Computed values

rev-vdW-DF2 gives the reaction RuCl2(CO)* → RuCl2* + CO* on Al-terminated RuAl(100) (remark: the saddle has no imaginary mode on a rigid slab) a d(Ru–C) at the transition state for the bond being cleaved of 3.99 angstrom, a Bader charge on the adsorbate in the transition state (net) of -2.61 e and a ZPVE correction to the forward barrier height of -0.03 eV.
r2SCAN predicts that a vacancy of O in HfZrO4 in Pc (an ordered alloy, in its lowest form at each charge) (remark: its two charges lie on unlike sites or axes; not checked against measurements) has a (+2/+1) double donor level above the valence band of 2.91 eV, a pressure derivative of the (+2/+1) level position above the valence-band maximum of -13 meV/GPa and a pressure derivative of the (+2/+1) level depth below the conduction-band minimum of 26 meV/GPa.
transition-state theory on r²SCAN+rVV10 (no better than guessing on published processes) predicts that the initial uptake of tetrakis(dimethylamido)hafnium after the inhibitor (dimethylamino)trimethylsilane (100 Pa; a full layer wherever it stays) on bare W(110) versus amorphous Si3N4 with 4.3 F and 4.3 NH per nm² (precursor supplied at 10 Pa) (remark: this method missed its lab check on sticking probabilities; first steps on ideal surfaces, not a film's selectivity; one patch of a glass that a learned potential made; the slab has a lower form; this approach missed its lab check on selectivity; uptake on W(110) may be too high) has a log10 of the uptake rate on W(110) over that on fluorinated Si3N4 (150 °C) of -10.9, a log10 of the uptake rate on W(110) over that on fluorinated Si3N4 (250 °C) of -9.0 and a log10 of the uptake rate on W(110) over that on fluorinated Si3N4 (350 °C) of -7.7.
optB88-vdW//rev-vdW-DF2 gives splitting of chemisorbed AlBrCl2 into adsorbed AlCl2 and a bromine adatom on Al-terminated Al3Ta(110) (remark: this method puts whole depositions too far uphill) a ΔE of reaction with adsorbates at infinite separation of 0.42 eV.